crystal, symmetry, method, result
LaAg2Cs3F9, P-3m1, DFT-r2SCAN, mean atoms-in-molecules (AIM) charge on Cs 0.92 e; mean atoms-in-molecules (AIM) charge on Ag 1.02 e; mean atoms-in-molecules (AIM) charge on La 2.30 e; mean atoms-in-molecules (AIM) charge on F -0.79 e
Cr3FeAl2, P4mm, DFT-r2SCAN, mean atoms-in-molecules (AIM) charge on Cr -0.19 e; mean atoms-in-molecules (AIM) charge on Fe -0.78 e; mean atoms-in-molecules (AIM) charge on Al 0.68 e
VO(AsO4), P21/c, DFT-r2SCAN, mean atoms-in-molecules (AIM) charge on V 2.33 e; mean atoms-in-molecules (AIM) charge on As 2.88 e; mean atoms-in-molecules (AIM) charge on O -1.04 e
TlAgRe2O8, C2/m, r2SCAN+rVV10, mean atoms-in-molecules (AIM) charge on Tl 0.91 e; mean atoms-in-molecules (AIM) charge on Ag 0.81 e; mean atoms-in-molecules (AIM) charge on Re 2.89 e; mean atoms-in-molecules (AIM) charge on O -0.94 e
FeTaSi2, Immm, DFT-r2SCAN, mean atoms-in-molecules (AIM) charge on Ta 1.14 e; mean atoms-in-molecules (AIM) charge on Fe -0.45 e; mean atoms-in-molecules (AIM) charge on Si -0.34 e
La4As2TeSe, P2/m, r2SCAN+rVV10, mean atoms-in-molecules (AIM) charge on La 1.60 e; mean atoms-in-molecules (AIM) charge on As -1.80 e; mean atoms-in-molecules (AIM) charge on Te -1.37 e; mean atoms-in-molecules (AIM) charge on Se -1.44 e
TiAg2SiO5, P4/nmm, DFT-r2SCAN, mean atoms-in-molecules (AIM) charge on Ag 0.69 e; mean atoms-in-molecules (AIM) charge on Ti 2.28 e; mean atoms-in-molecules (AIM) charge on Si 3.32 e; mean atoms-in-molecules (AIM) charge on O -1.40 e
PdPbH2F8, C2/m, r2SCAN+rVV10, mean atoms-in-molecules (AIM) charge on Pb 1.67 e; mean atoms-in-molecules (AIM) charge on Pd 1.89 e; mean atoms-in-molecules (AIM) charge on H 0.75 e; mean atoms-in-molecules (AIM) charge on F -0.63 e
SnBi4Se7, P-3m1, r2SCAN+rVV10, mean atoms-in-molecules (AIM) charge on Bi 1.10 e; mean atoms-in-molecules (AIM) charge on Sn 0.96 e; mean atoms-in-molecules (AIM) charge on Se -0.76 e
PtCoV2, P4/mmm, DFT-r2SCAN, mean atoms-in-molecules (AIM) charge on V 0.98 e; mean atoms-in-molecules (AIM) charge on Co -0.34 e; mean atoms-in-molecules (AIM) charge on Pt -1.61 e
BaPt2Zn3, P6/mmm, DFT-r2SCAN, mean atoms-in-molecules (AIM) charge on Ba 1.22 e; mean atoms-in-molecules (AIM) charge on Pt -1.04 e; mean atoms-in-molecules (AIM) charge on Zn 0.28 e
Bi2Y3Te, P-3m1, r2SCAN+rVV10, mean atoms-in-molecules (AIM) charge on Y 1.69 e; mean atoms-in-molecules (AIM) charge on Bi -1.76 e; mean atoms-in-molecules (AIM) charge on Te -1.54 e
IrS2, Pnma, DFT-r2SCAN, mean atoms-in-molecules (AIM) charge on Ir 0.60 e; mean atoms-in-molecules (AIM) charge on S -0.30 e
ReCs5O6, C2/m, DFT-r2SCAN, mean atoms-in-molecules (AIM) charge on Cs 0.84 e; mean atoms-in-molecules (AIM) charge on Re 3.06 e; mean atoms-in-molecules (AIM) charge on O -1.21 e
YbNi2Si2, I4/mmm, DFT-r2SCAN, mean atoms-in-molecules (AIM) charge on Yb 1.50 e; mean atoms-in-molecules (AIM) charge on Ni -0.59 e; mean atoms-in-molecules (AIM) charge on Si -0.16 e
Al9Ir2Ba, P6/mmm, DFT-r2SCAN, mean atoms-in-molecules (AIM) charge on Ba 1.22 e; mean atoms-in-molecules (AIM) charge on Ir -5.78 e; mean atoms-in-molecules (AIM) charge on Al 1.15 e
Cu2Ag2Au3, Cmmm, DFT-r2SCAN, mean atoms-in-molecules (AIM) charge on Cu 0.36 e; mean atoms-in-molecules (AIM) charge on Ag 0.10 e; mean atoms-in-molecules (AIM) charge on Au -0.31 e
Cs3(O2)2, Fdd2, r2SCAN+rVV10, mean atoms-in-molecules (AIM) charge on Cs 0.84 e; mean atoms-in-molecules (AIM) charge on O -0.63 e
RhY3Ge3, C2/m, DFT-r2SCAN, mean atoms-in-molecules (AIM) charge on Y 1.60 e; mean atoms-in-molecules (AIM) charge on Rh -1.05 e; mean atoms-in-molecules (AIM) charge on Ge -1.25 e
HfLa2SrO6, R3, DFT-r2SCAN, mean atoms-in-molecules (AIM) charge on Sr 1.58 e; mean atoms-in-molecules (AIM) charge on La 2.12 e; mean atoms-in-molecules (AIM) charge on Hf 2.66 e; mean atoms-in-molecules (AIM) charge on O -1.41 e
Sn3HgCs2Se8, P212121, r2SCAN+rVV10, mean atoms-in-molecules (AIM) charge on Cs 0.82 e; mean atoms-in-molecules (AIM) charge on Hg 0.37 e; mean atoms-in-molecules (AIM) charge on Sn 1.25 e; mean atoms-in-molecules (AIM) charge on Se -0.72 e
PuPaO4, R-3m, r2SCAN+U, mean atoms-in-molecules (AIM) charge on Pa 2.96 e; mean atoms-in-molecules (AIM) charge on Pu 2.18 e; mean atoms-in-molecules (AIM) charge on O -1.28 e
La3Mg3IrIn2, P-62m, DFT-r2SCAN, mean atoms-in-molecules (AIM) charge on La 1.25 e; mean atoms-in-molecules (AIM) charge on Mg 1.30 e; mean atoms-in-molecules (AIM) charge on Ir -3.41 e; mean atoms-in-molecules (AIM) charge on In -2.12 e
CsRbEu2Sb2, P4mm, r2SCAN+rVV10, mean atoms-in-molecules (AIM) charge on Cs 0.67 e; mean atoms-in-molecules (AIM) charge on Rb 0.74 e; mean atoms-in-molecules (AIM) charge on Eu 1.21 e; mean atoms-in-molecules (AIM) charge on Sb -1.92 e